Task: estimate the HISS result for Ba2AuN(11-20) surface in #160 (6.0 Å thick).
Answer: IP 2.85 eV

Q: What does DFT (r2SCAN) give for CuAsTe3(100) surface in #36 (8.5 Å thick)?
A: The electron affinity χ is 4.33 eV.

Q: What does HISS give for the point defect V_Co^{0} in shandite-type Co3Sn2Se2 (28 atoms per supercell) (remark: doubtful)?
A: The total spin moment per cell is 15 μB.

Q: What does PET-OMAD-S (machine-learned potential) give for InVSe2 in #187?
A: The K0 is 55 GPa.

Q: What does rev-vdW-DF2 give for a neutral H interstitial in V6IrAl in Pm-3 (32-atom cell)?
A: The density of electronic states g(E) within roughly 0.4 eV on either side of the Fermi level is 0.949 states/eV per atom.

Task: estimate the rev-vdW-DF2 result for Hf substituting for Nb in NbS in P3m1 (1 in 18) (remark: doubtful: it includes the strain energy of another functional's geometry).
Answer: substitution energy E_sub -1.19 eV

Task: estimate the PET-OMAD-S+D3(BJ) (machine-learned potential) result for In5NP3As in Cm.
Answer: K0 75 GPa

Task: estimate the r2SCAN+D3(BJ)-ATM result for Cu2ZrF8(101) surface in #97 (4.7 Å thick).
Answer: IP 7.72 eV

Q: What does DFT-PBEsol give for the point defect Ge_Si in Pd4Si in #43 (with 25% germanium)?
A: The density of electronic states g(E) within roughly 0.4 eV on either side of the Fermi level is 0.509 states/eV per atom.

Task: estimate the DFT-PBEsol result for YCo2AlC in #63.
Answer: density of electronic states g(E) within roughly 0.2 eV on either side of the Fermi level 0.562 states/eV per atom, Hill shear modulus 73.80 GPa, VRH Young's modulus 190.4 GPa, Voigt-Reuss-Hill Poisson ratio ν_VRH 0.290, polycrystalline longitudinal sound velocity 6.395 km s⁻¹ and S-wave velocity of the polycrystalline material 3.477 km s⁻¹

Q: What does DFT (r2SCAN) give for the point defect Hg_Al in Ga2AlNP2 in #119 (1 of 5 replaced)?
A: The unit-cell edge length a is 3.636 angstrom, the lattice constant c is 15.64 angstrom, the average bond length at the dopant site (4 nearest neighbors) is 2.455 angstrom and the atomic volume change ΔΩ/Ω0 is 1.209 %.

Task: estimate the DFT-PBEsol result for CoNi2Zn(110) surface in #123 (3.6 Å thick).
Answer: density of electronic states g(E) within roughly 0.2 eV on either side of the Fermi level 0.877 states/eV per atom, DOS spin polarization near EF -64.20 % and highest spin magnetic moment among all atomic sites 1.849 μB

Q: What does MGGAC give for the (10-10) surface of Sc3IrGa2Al3 in P-62m (23.0 Å film)?
A: The WF is 3.76 eV.

Task: estimate the DFT (r2SCAN) result for Pd5Ag(010) surface in #65 (5.9 Å thick) (remark: doubtful).
Answer: density of electronic states g(E) within roughly 0.2 eV on either side of the Fermi level 1.415 states/eV per atom

Task: estimate the hybrid DFT (HSE06) result for Ga substituting for Si (site 7 of 7) in Sn8Si7C in P1 (1 in 14).
Answer: density of electronic states g(E) within roughly 0.4 eV on either side of the Fermi level 0.099 states/eV per atom

Q: What does PET-OMat-S (machine-learned potential) give for ZrTi2Pt4Si4 in Imm2?
A: The cell volume per atom is 15.8 Å^3/atom.

Q: What does DFT-PBEsol give for La2Ni2Ag(101) surface in #127 (10.1 Å thick)?
A: The surface energy per unit area is 1.18 J m-2.

Task: estimate the DFT-PBEsol result for Ti3Cu in #123.
Answer: density of electronic states g(E) within roughly 0.4 eV on either side of the Fermi level 0.999 states/eV per atom

Task: estimate the MACE-MPA-0 (machine-learned potential) result for NiCuTe(110) surface in #216 (4.1 Å thick).
Answer: surface energy per unit area 0.57 J m-2

Task: estimate the LAK result for Y6Sc6ON11 in #1 (widely separated impurity pair).
Answer: calculated width of the largest electronic gap close to EF 0.782 eV and calculated E_gap (HOMO-LUMO) 0.000 eV

Task: estimate the DFT (r2SCAN) result for the point defect Zr_Hf in HfTi3C3N in #160 (1 of 4 replaced).
Answer: substitution energy E_sub 0.33 eV

Q: What does hybrid DFT (HSE06) give for the point defect Y_In^{0} in YPd9In2 in #123 (24 atoms per supercell)?
A: The density of electronic states g(E) within roughly 0.4 eV on either side of the Fermi level is 0.348 states/eV per atom.

Task: estimate the AM05 result for the (100) surface of Pt4Ni3Sn in I4/mmm (5.8 Å film).
Answer: density of electronic states g(E) within roughly 0.2 eV on either side of the Fermi level 1.465 states/eV per atom, DOS spin polarization near EF -44.03 % and highest spin magnetic moment among all atomic sites 0.597 μB

Q: What does PET-OMat-S (machine-learned potential) give for Sc4Te3Se in Pm-3m?
A: The E_f is -1.18 eV per atom.

Q: What does MS-PBEl give for the (110) surface of CsCl-type NpAs in Pm-3m (7.3 Å film)?
A: The WF is 3.59 eV.

Q: What does PET-OMat-S (machine-learned potential) give for Nb3Mo2Ru in Cmmm?
A: The cell volume per atom is 16.6 Å^3/atom.

Q: What does r2SCAN-L give for Au4InBi in #63 (remark: doubtful)?
A: The density of electronic states g(E) within roughly 0.4 eV on either side of the Fermi level is 0.388 states/eV per atom.

Task: estimate the DFT (r2SCAN) result for the (001) surface of Ta6W5Ru in Immm (20.3 Å film) (remark: doubtful).
Answer: density of electronic states g(E) within roughly 0.2 eV on either side of the Fermi level 0.589 states/eV per atom

Task: estimate the DFT (r2SCAN) result for Li substituting for Zn in Cu3Zn in I4/mmm (1 in 9).
Answer: density of electronic states g(E) within roughly 0.4 eV on either side of the Fermi level 0.275 states/eV per atom

Q: What does DFT (LDA) give for Mg3Cd3SSe5 in #8?
A: The calculated width of the largest electronic gap close to EF is 1.433 eV and the calculated E_gap (HOMO-LUMO) is 1.433 eV.

Task: estimate the r2SCAN+D3(BJ)-ATM result for NaO in #64.
Answer: E_f -1.23 eV per atom
In the lab, Na2O2 (P-62m) shows a formation enthalpy of -515 kJ/mol (298 K).

Q: What does hybrid DFT (HSE06) give for NaFeS2O8 in #12 (remark: not the ground state)?
A: The calculated width of the largest electronic gap close to EF is 3.342 eV, the calculated E_gap (HOMO-LUMO) is 3.342 eV and the highest spin magnetic moment among all atomic sites is 4.218 μB.